First-principles data

Si–Si scission by aqueous HF/H₃O⁺ in SiH₂F-SiH₃ (Si cluster model) (3 further explicit waters, etchant at 1 mol/L, its parts already together, associative path) was studied in ωB97M-V/SMD//B3LYP-D4 (remark: this method missed its lab check), where its gas-phase electronic component of the free-energy barrier at 25 °C equals 208.2 kJ/mol, its continuum solvation term of the activation Gibbs energy ΔG‡ at 25 °C equals -159.3 kJ/mol, its ZPE correction to the activation free energy at 25 °C equals 15.4 kJ/mol, its thermal enthalpy contribution to the Gibbs free energy of activation at 25 °C equals 0.0 kJ/mol and its entropy term (-TΔS) of the free energy barrier at 25 °C equals 51.2 kJ/mol.

interstitial O near the interface of amorphous Al2O3 on amorphous In3GaZn2O8 (2.6 Å into the amorphous In3GaZn2O8 from interface 2, bonded to 1 O + 1 Zn at charge +1, bonded to 1 Ga + 1 In + 1 Zn at charge -2) was studied in DFT-HSE06 (remark: one site in one model; a metastable level; its depth differs with its charge; this method missed its lab check), where its vertical charge transition level above the VBM of amorphous In₃GaZn₂O₈ (charge -2 → -1) equals 0.15 eV, its relaxation energy after the vertical transition from charge -2 to -1 equals 1.09 eV and its mass-weighted displacement ΔQ between charge states -1 and -2 equals 4.5 amu^½ Å.